First-principles data

α-cristobalite SiO2(101) with 4.9 single silanols per nm², reaction O-H* + GaEt3 → O-GaEt2* + C2H6 (first ligand exchange), 1.63 nm² cell by ωB97M-V//r2SCAN+rVV10 with a CCSD(T) cluster correction (remark: r2SCAN+rVV10 missed its lab check on barriers) => barrier height referenced to the adsorbed state 0.91 eV, ETS relative to separated reactants -0.10 eV, backward barrier from the adsorbed products 1.79 eV, energetic span δE, max(Ej − Ei) with state j after state i, desorption included 0.91 eV
otherwise clean Si(001)-2×1 under −1.5% in-plane strain, reaction H* + H* → H2(g) (recombinative desorption) at the two atoms of one dimer (Si-H and Si-H), 2.29 nm² surface cell by RPBE//r2SCAN+rVV10 (remark: r2SCAN+rVV10 missed its lab check on barriers) => energy barrier 2.31 eV, backward barrier from the adsorbed products 0.66 eV